DFT results

Task: estimate the RPBE on r²SCAN geometries result for substitutional Bi on the Ti site in amorphous TiN (average over sites) (remark: not checked against measurements; a learned potential made the glass).
Answer: substitution energy relative to bulk Bi and bulk Ti 5.47 eV

Q: What does DFT-r2SCAN give for vanadium (V, which isn't a vacancy) on Ga's site in zinc-blende GaAs [F-43m] (in its lowest form at each charge)?
A: The P_min (q = -1, E_F at VBM), lowest principal value of the elastic dipole tensor P_ij (P > 0 for expansion) is 0.5 eV, the median eigenvalue of P_ij for q = -1 and E_F = E_v (positive = lattice expansion) is 0.5 eV and the largest principal value of the elastic dipole tensor in charge state -1 with the Fermi level at the VBM (positive for lattice expansion) is 4.4 eV.